Crystal; System; Method; Remark; Initial-state ΔBE(O 1s) vs. the O mean in the defect-free film [eV]; Initial-state contribution to the O 1s binding energy shift, referenced to the same atom with no defect present [eV]
amorphous phase of InGaZnO4 (270 K/ps quench); "O atom (bonded to 3 In; to 3 In and 1 Zn without the defect; 3.34 Å from the defect) at interstitial H (charge +1; as a hydroxyl; nearest metals Ga at 2.5 Å, In at 2.7 Å, Zn at 3.0 Å, In at 3.2 Å and Ga at 3.6 Å)"; r2SCAN; "not checked against measurements; a learned potential made the glass; without the cell's charged background, about 0.2 eV higher per unit of positive charge; with the core hole its sign may differ"; -0.01; -0.31